Simulation summary

compound & system & theory & remark & NQCC C_Q for Ga-71 [MHz] \\
\hline
amorphous InGaZnO4 & Ga atom (bonded to 4 O; 3.02 Å from the defect) at interstitial H (charge +1; as a hydroxyl; nearest metals Ga at 2.4 Å, Ga at 2.5 Å, Zn at 2.7 Å, Ga at 3.0 Å and Ga at 3.1 Å) & HSE06 on r2SCAN geometries & such values missed their lab check; a learned potential made the glass & 10.1 \\